{"compound": "wadsleyite (Mg2SiO4)", "space_group": "Imma", "system": "+3.6% biaxial strain in the (001) plane, other dimensions held", "method": "GGA-PBEsol", "effective mass of electrons [m_0]": 0.36}
{"compound": "triclinic C6H5FN2", "space_group": "P-1, no. 2", "method": "LDA", "remark": "doubtful", "effective mass of electrons [m_0]": 5.10}